Ta/β-Si3N4(0001) (single adatom, clean surface) / r²SCAN+rVV10 (remark: the surface is metastable, as it has a lower form) / nearest-neighbour distance to N at the saddle point for the most facile hop: 1.84 Å / zTS − z_top(clean) for the lowest-barrier hop: 1.19 Å / net Bader charge at the saddle point of the lowest-energy hopping path: 1.11 e / abs(ms) of the adatom from Hirshfeld partitioning, saddle point of the lowest-barrier hop: 1.70 μ_B
a single Sn adatom on bare GaN(10-10) / r²SCAN+rVV10 / nearest-neighbour distance to N at the saddle point for the most facile hop: 2.15 Å / zTS − z_top(clean) for the lowest-barrier hop: 1.80 Å / net Bader charge at the saddle point of the lowest-energy hopping path: 0.55 e / abs(ms) of the adatom from Hirshfeld partitioning, saddle point of the lowest-barrier hop: 0.06 μ_B
a single Y adatom on bare TiN(100) / r²SCAN+rVV10 (remark: the program warned about an electronic state) / nearest-neighbour distance to N at the saddle point for the most facile hop: 2.28 Å / zTS − z_top(clean) for the lowest-barrier hop: 2.09 Å / net Bader charge at the saddle point of the lowest-energy hopping path: 0.75 e / abs(ms) of the adatom from Hirshfeld partitioning, saddle point of the lowest-barrier hop: 0.18 μ_B